DFT results

According to GFN1-xTB (tight binding), zinc-blende InP (ε_[001] = -1.5%, uniaxial) has an energy relative to the unstrained cell of 0.861 meV/atom and a uniaxial stress, positive in tension of -0.696 GPa.
At the DFT (PBEsol) level, marcasite-type RuAs2 (ε_biax = -1% in the (001) plane) shows an energy relative to the unstrained cell of 4.789 meV/atom and a mean in-plane stress, positive in tension of -4.600 GPa.
According to DFT (PBE), ZnO (F-43m, cubic) (ε_biax = +1.2% in the (001) plane) has an energy relative to the unstrained cell of 1.069 meV/atom and a mean in-plane stress, positive in tension of 1.164 GPa.
At the BKS (force field) level, stishovite (SiO2) (P42/mnm) (-1.2% uniaxial strain along [110]) shows an energy relative to the unstrained cell of 2.227 meV/atom and a uniaxial stress, positive in tension of -7.919 GPa.
According to DFT (PBEsol), B2 MgAg (Pm-3m) (+1.6% biaxial strain in the (110) plane) (remark: doubtful) has an energy relative to the unstrained cell of 3.930 meV/atom.
According to PET-MAD-S 1.6 (machine-learned potential), TiCd (P4/nmm, tetragonal) (under biaxial strain of +3% in the (001) plane, other dimensions fixed) has an energy relative to the unstrained cell of 18.47 meV/atom and a mean in-plane stress, positive in tension of 4.805 GPa.
According to PET-OMAD-S+D3(BJ) (machine-learned potential), In2AlN3 (P-3m1) (+4.5% shear strain between [0001] and [11-20]) has an energy relative to the unstrained cell of 8.358 meV/atom and a shear stress of 5.369 GPa.
According to PET-OMat-S (machine-learned potential), MgZnO2 (P3m1, trigonal) (ε_biax = +1% in the (0001) plane) has an energy relative to the unstrained cell of 1.433 meV/atom and a mean in-plane stress, positive in tension of 1.864 GPa.